Formula; Space group; Case; Functional; Result
orthorhombic Al7 As3 P3 Sb1; Imm2; -; DFT (r2SCAN); "lattice constant a 4.004 Å; lattice constant b 4.004 Å; lattice constant c 39.62 Å"
monoclinic Ag3 O4(010) surface; P2₁/c; film thickness 9.2 Å; DFT (r2SCAN); work function 6.21 eV
rhombohedral Ba2 Bi1 O6 Sc1; R3̄; -; DFT (PBEsol); electron effective mass 0.54 electron masses
Ti8Ni2CuAg; I4/mmm; -; EAM (force field); "transverse speed of sound in a polycrystal 2.331 km/s; elastic Debye temperature 309.1 K"
tetragonal Ge1 Hf1 O8 Sn2; P4̄m2; -; hybrid DFT (HSE06); "lattice constant a 3.900 Å; lattice constant c 10.15 Å"
V2W6CN7; P3m1; S substituting for N (site 3 of 7), 14.3% S; DFT (LDA); density of states within about 0.4 eV of the Fermi level 0.442 states/eV per atom
rhombohedral Au3 Ti1 Zn3(101̄1) surface; R3̄; film thickness 11.0 Å; hybrid DFT (HSE06); magnetic moment 0.13 μB per atom
monoclinic As2 Bi1 Se1 Y4; P2/m; neutral Biᵢ defect, 32-atom supercell, elemental reference states; DFT (PBEsol); formation energy 3.49 eV